Simulation summary

Crystal & Symmetry & Case & Theory & Remark & Result & experiment \\
\hline
noncentrosymmetric orthorhombic Pca2₁ polymorph of HfO$_{2}$ & - & (101) film, -3% biaxial strain, single domain, axis 1 = long axis, axis 3 ∥ P (fluorite reference) & DFT-r2SCAN & not checked against measurements & elastic constant C11 443 GPa; elastic constant C22 408 GPa; elastic constant C33 417 GPa; elastic constant C23 145 GPa; elastic constant C13 134 GPa; elastic constant C12 193 GPa & - \\
In-doped wurtzite GaN with In on 41.7% of cation sites & - & zero stress, one Ga$_{28}$In$_{20}$N$_{48}$ SQS supercell, coherent switching path through the planar layered-hexagonal structure & DFT-PBEsol & the same calculation in r2SCAN+rVV10 missed its lab check; real films switch at far lower fields & intrinsic coercive field from the path's steepest slope (forward) 34.8 MV/cm; intrinsic coercive field from the path's steepest slope (backward) 35.0 MV/cm & - \\
O vacancy near the amorphous SiO$_{2}$/amorphous InGaZnO$_{4}$ interface (model 2) & - & d = 0.5 Å from interface 1 into a-InGaZnO$_{4}$, first shell 1 In / 1 Si / 1 Zn & HISS & one site in one model; includes a wider rearrangement of the stack; not converged with the cell's size; a lower structure may be missing; the same calculation in HSE06 missed its lab check & effective correlation energy U (charge +1) -0.63 eV & - \\
gas-phase reaction Al(CH3)F2 → AlF + CH3F & - & - & optB88-vdW//PBE0-D3(BJ) & the same calculation in ωB97M-V missed its lab check on main-group barriers & activation enthalpy at 298 K (one step) 382.4 kJ/mol & - \\
the product complex of the gas-phase ligand exchange SiF4 + AlH(CH3)2 → SiHF3 + Al(CH3)2F & - & singlet & ωB97X-D3(BJ) & - & entropy at 298 K and 1 bar relative to the separated reactants -140.7 J/(mol K); F-Al distance (additional bond between the two reactants) 2.03 Å; F-Al Mayer bond order (additional bond between the two reactants) 0.31; total Hirshfeld charge on the first reactant's atoms -0.14 e & - \\
bare Mo(110) slab & - & Co atom (in C6H5CoO; bonded to 6 C, and to 2 Mo of the surface) of the adsorbed product of the step CoCp(CO)2 → Co(C5H5)(CO)* + CO*, surface coverage 0.89 nm⁻² & r²SCAN on r²SCAN+rVV10 geometries & the product may have lower forms & Bader charge of Co (ground state) 0.17 e; Bader charge of Co (with the core hole, counting its charge) 0.12 e; adsorbate's gain of Bader electrons with the core hole (which overstates the charge transfer) 0.98 & - \\
the gas-phase reaction ZrEt4 → ZrEt3 + Et & - & - & a collision-limit estimate on ωB97M(2)//PBE0-D3(BJ) & not checked against measurements & log10 of an upper bound on the high-pressure rate constant in s⁻¹ (200 °C) -12.5; log10 of an upper bound on the high-pressure rate constant in s⁻¹ (300 °C) -6.9; log10 of an upper bound on the high-pressure rate constant in s⁻¹ (400 °C) -2.9 & - \\
4-atom Mn cluster on the Ru(0001) surface & - & no reaction with the surface & DFT-PBEsol & the same calculation in r2SCAN+rVV10 missed its lab check & energy of the heaped or upright form less the flat-lying form 1.76 eV & - \\
Si-Si bond cleavage in SiH(SiH$_{3}$)F-SiH$_{3}$ (a cluster model of silicon) by OH⁻ in aqueous solution & - & 3 extra explicit H2O, [etchant] = 1 M, associative pathway & DLPNO-CCSD(T)/CBS//B3LYP-D4 plus ωB97M-V/SMD solvation & this method missed its lab check; rough, as its top isn't a saddle & Gibbs energy barrier at 25 °C (largest rise from the reactants or any minimum reached first) 42.2 kJ/mol; log10 of the Eyring rate per bond in s⁻¹ (25 °C, 1 mol/L of etchant) 5.4 & - \\
Al(C$_{2}$H$_{5}$)$_{2}$* → Al(C$_{2}$H$_{5}$)* + C$_{2}$H$_{5}$* on Al/Ir-terminated IrAl(110) & - & - & harmonic transition-state theory on rev-vdW-DF2 & this method missed its lab check on barriers & log10 of the forward rate constant in s⁻¹ (200 °C) 9.4; log10 of the forward rate constant in s⁻¹ (300 °C) 10.0; log10 of the forward rate constant in s⁻¹ (400 °C) 10.5; log10 of the backward rate constant in s⁻¹ (300 °C, per site at unit coverages) 5.8 & - \\
(O$_{2}$)_i in amorphous In–Ga–Zn–O (In:Ga:Zn = 1:2:1) & - & site next to a void, relaxing at q = 0 to triplet O$_{2}$ with no O–metal bonds & DD-PBE0 & a learned potential made the glass; not checked against measurements, and a related check on crystals missed; one site in one model; includes a lasting rearrangement of the glass & effective correlation energy U -0.18 eV & - \\
pristine p(2×2)-reconstructed Si(100) with buckled dimers & - & C atom (in C2H6N; bonded to 3 H and N; one of 2 alike) of reacted Ta(NMe2)5 (split into C6H18N3Ta (on Si) and 2 × C2H6N (on Si)), surface coverage 0.85 nm⁻² & PBEsol ΔSCF on r²SCAN+rVV10 geometries & its lab check passed, but had no case like this; other products may be lower & core-level C 1s binding energy (from the vacuum level of the adsorbate-free surface, calibrated to one measured line) 290.32 eV & - \\
β-silicon nitride & - & substitutional Y on the Si site, charge +1, spin 1, about Cs symmetry, nucleus: Y with 7 N at 2.20 to 2.91 Å, part of the defect, 4.05 Å from the atom with the most spin & DFT-HSE06 & - & net spin on the atom (in its Voronoi cell) 0.000 electrons & - \\
pair of neutral He and Pb atoms in vacuum & - & zero of energy at infinitely separated atoms, lowest electronic state obtained & scalar-relativistic CCSD(T) & not checked against measurements; lacks spin-orbit coupling, which matters here & interaction energy (1.2 Å apart) 12.16 eV; interaction energy (1.3 Å apart) 8.105 eV; interaction energy (1.4 Å apart) 5.438 eV; interaction energy (1.5 Å apart) 3.668 eV; interaction energy (1.6 Å apart) 2.482 eV; interaction energy (1.8 Å apart) 1.135 eV & - \\
C & Fd-3m & O on C's site next to a vacancy of C, charge -1, spin 3/2, about Cs symmetry, nucleus: C with 4 C at 1.53 to 1.55 Å, 6.6 Å from the atom with the most spin & DD-PBE0 on HSE06 geometries & the ground state is unsure & isotropic ¹³C hyperfine coupling a 9.94 MHz; axial ¹³C hyperfine coupling b (A∥ = a + 2b) 1.28 MHz; net spin on the atom (in its Voronoi cell) 0.030 electrons & - \\
splitting of the Si–Si bond of the SiGe model cluster SiH$_{2}$(OH)-Si(GeH$_{3}$)$_{3}$ on reaction with the F⁻ anion under aqueous conditions & - & 3 extra explicit H2O, [etchant] = 1 M, associative pathway & LC-ωPBE-D3(BJ)/SMD//B3LYP-D4 & this method missed its lab check & Gibbs energy barrier at 25 °C (largest rise from the reactants or any minimum reached first) 59.1 kJ/mol; log10 of the Eyring rate per bond in s⁻¹ (25 °C, 1 mol/L of etchant) 2.4 & - \\
free-standing Hf$_{0.5}$Zr$_{0.5}$O$_{2}$ slab (parent phase: polar orthorhombic Pca21, orientation: (011), cation layers: 8) & - & polar along c, Hf and Zr ordered in alternate layers, positive face carrying 1 extra NH$_{2}$⁻ and negative face 1 extra H⁺ per 37 Å² & r²SCAN+rVV10 & not checked against measurements & mean cation Bader charge in cation layer 7 (counted from the polarization's positive face) 2.68 e; mean cation Bader charge in cation layer 8 (counted from the polarization's positive face) 2.62 e & - \\
complexation reaction [Al(H$_{2}$O)$_{6}$]³⁺ + C$_{4}$H$_{5}$NO$_{4}$²⁻ = [Al(C$_{4}$H$_{5}$NO$_{4}$)(H$_{2}$O)$_{3}$]⁺ + 3 H$_{2}$O in water & - & ligand, in any protonation state: L-aspartate & LC-ωPBE-D3(BJ)/SMD//B3LYP-D4 with no outer waters & the same calculation in ωB97M-V/SMD missed its lab check; the method's mean absolute error on like measurements is 8.8 log units & log10 of the binding constant at 25 °C 33.6 & - \\
amorphous SiO$_{2}$ with 4.1 OH per 100 Å² of surface & - & reaction O-H* + Hf(NEtMe)4 → O-Hf(NEtMe)3* + HNEtMe (Hf(NEtMe)4 = tetrakis(ethylmethylamido)hafnium) at a full inhibitor layer of trimethoxy(propyl)silane (bound by Si(nPr)(OMe)3 + H* → SiC5H13O2* + CH4O; 2.8 per nm²), less one molecule per cell,, surface cell area 1.45 nm², p = 10 Pa & transition-state theory on rev-vdW-DF2//r²SCAN+rVV10 & not checked against measurements; from a constrained structure, not a true saddle; one patch of a glass that a learned potential made; the slab has a lower form; with estimated vibrations & log10 of the reverse rate constant in s⁻¹ (250 °C) 7.9; log10 of the reaction probability per collision (250 °C) -5.5 & - \\
tantalum metal & Im-3m & Re on Ta's site at the top of the slip by 1/2[1-11] on (110) & DFT-r2SCAN & - & Bader charge of Re (on the site nearest the fault plane) -1.54 e; distance from Re to its nearest atom (on the site nearest the fault plane) 2.705 Å; Bader charge of Re (far from the fault) -1.56 e; distance from Re to its nearest atom (far from the fault) 2.791 Å; relaxation volume (far from the fault) -4.2 Å³ & - \\
aqueous half-reaction [Au(C2O4)(OH)(H2O)] + 2 e⁻ ⇌ [Au(C2O4)(OH)]²⁻ + H2O & - & ligand, in any protonation state: oxalate & PBE0-D3(BJ)/SMD//B3LYP-D4 with 12 explicit outer waters & the method's mean absolute error on like measurements is 0.19 V & standard reduction potential vs SHE 0.91 V & - \\
amorphous In-Ga-Zn oxide (In:Ga:Zn = 1:1:4) & - & O atom (bonded to 2 In and 2 Zn; 2.88 Å from the defect) at interstitial H (charge +1; as a hydroxyl; nearest metals Zn at 2.3 Å, Zn at 2.4 Å, Zn at 2.4 Å, In at 2.5 Å and Zn at 2.6 Å) & DFT-r2SCAN & not checked against measurements; a learned potential made the glass; includes a lasting rearrangement of the glass; without the cell's charged background, about 0.2 eV higher per unit of positive charge; with the core hole its sign may differ & initial-state O 1s binding-energy shift (relative to its element's mean in the defect-free film) 0.57 eV; initial-state O 1s binding-energy shift (relative to the same atom without the defect) 0.12 eV & - \\
elementary step CHOH* → CH* + OH* over silicon-terminated ZrSi$_{2}$(021) indexed with c < a < b & - & - & harmonic transition-state theory on r²SCAN+rVV10//rev-vdW-DF2 & the same calculation in rev-vdW-DF2 missed its lab check on barriers & log10 of the forward rate constant in s⁻¹ (200 °C) 3.2; log10 of the forward rate constant in s⁻¹ (300 °C) 5.0; log10 of the forward rate constant in s⁻¹ (400 °C) 6.3; log10 of the backward rate constant in s⁻¹ (300 °C, per site at unit coverages) -15.3 & - \\
non-crystalline InGaZnO$_{4}$ & - & O atom (neighbours Ga at 1.90 Å (which has 4 O), Ga at 2.00 Å (5 O), In at 2.11 Å (5 O), Zn at 2.25 Å (5 O)), non-defective cell, melt-quench realization 3, spectrum broadened by 1 eV, photon energies calibrated using the experimental ZnO peak & r²SCAN with a full core hole & not checked against measurements; a learned potential made the glass & peak cross-section of the O K-edge absorption (1st of 2 peaks) 1.24 Mb; peak cross-section of the O K-edge absorption (2nd of 2 peaks) 0.89 Mb & - \\
zinc-blende gallium(III) arsenide & - & substitutional Be on the Ga site & r²SCAN with HSE06 band edges + a hydrogenic model with r²SCAN's band mass & spin-orbit coupling matters here, and is left out; this method missed its lab check & transition level above valence band (0/-1) 0.03 eV; transition level below conduction band (0/-1) 1.33 eV & GaAs (F-43m): defect level above the valence band 0.03 eV (for Be, simple acceptor); GaAs (zincblende, F-43m): defect level above the valence band 0.028 eV (for Be, acceptor) \\
Ca-Si co-doped wurtzite GaN with 4.17% Ca and 4.17% Si on the cation sites & - & cell and ions relaxed to zero stress, one Ga$_{44}$Ca$_{2}$Si$_{2}$N$_{48}$ SQS cell, single ferroelectric domain & DFT-HSE06 & not checked against measurements & piezoelectric constant e33 0.79 C/m²; piezoelectric constant e31 -0.41 C/m²; piezoelectric constant e15 -0.31 C/m²; piezoelectric constant e31,f of a clamped film -0.63 C/m² & - \\
clean Si$_{0.5}$Ge$_{0.5}$(100) p(2x2) slab with tilted dimers & - & recoil ejection of Ge from the surface, kick along the outward normal to the Ge atom, which has 2 Ge-Ge and 1 Ge-Si bonds to the surface and is outermost, 1.22 nm² cell at 0 K & r²SCAN molecular dynamics & not checked against measurements & outward kinetic energy left to the Ge once it has escaped (estimated after a recoil of 7.518 eV) 0.22 eV; outward kinetic energy left to the Ge once it has escaped (estimated after a recoil of 7.964 eV) 0.86 eV & - \\
ZrCl⁺ + H dissociation pathway of isolated ZrHCl⁺ & - & - & ωB97M-V//ωB97X-D3(BJ) & not checked against measurements & dissociation energy at 0 K 2.64 eV & - \\
amorphous Si$_{40}$O$_{70}$ (SiOₓ, x = 1.75) & - & reaction Si-Si + HF → Si-F + H-Si of one molecule with one Si-Si bond, reaction at one typical bond 2.38 Å long, with 3 O and 1 Si around the attacked silicon and 3 O and 1 Si around the outgoing one, whose remaining bonds lie 109°, 110° and 117° from the reacting bond & transition-state theory on r²SCAN+rVV10 & not checked against measurements; the glass is a bond-switching model; other bonds change too; may be several orders of magnitude too high; no tunnelling or back reaction & log10 of the rate constant in s⁻¹ (once the molecule is beside the bond, 25 °C) -17.3; log10 of the rate per bond in s⁻¹ (in equilibrium with the gas at 1 bar, 25 °C) -18.2 & - \\
the reaction Ti(HCl)(NH)Cl2* → Ti(NH)Cl2* + HCl* on N/Ti-terminated TiN(100) & - & - & rev-vdW-DF2 & freeing the products takes more than this barrier; a reactant or product has no intact minimum & Ti-Cl distance in the transition state (breaking bond) 3.80 Å; magnitude of the transition state's imaginary frequency (rigid slab) 41 cm-1; net Bader charge on the adsorbate in the transition state -0.58 e; zero-point correction to the forward barrier 0.00 eV & - \\
one added water molecule (whole or as two hydroxyls) in amorphous In-Ga-Zn oxide (In:Ga:Zn = 3:2:1) & - & at a site beside a void where it rests at charge 0 as two hydroxyls, with O bonded to Ga at 1.92 Å, In at 2.19 Å, In at 2.40 Å, and O bonded to In at 2.07 Å, In at 2.13 Å & DD-PBE0 & a learned potential made the glass; not checked against measurements, and a related check on crystals missed; one site in one model & energy as two hydroxyls less that as the whole molecule -0.55 eV & - \\
amorphous indium zinc oxide with an atomic In:Zn ratio of 1:1 & - & O atom (bonded to 4 Zn at 1.91 to 2.03 Å), defect-free, melt-quenched sample 1 & r²SCAN with semicore states & such values missed their lab check; a learned potential made the glass & quadrupole coupling C_Q of ¹⁷O 1.15 MHz & - \\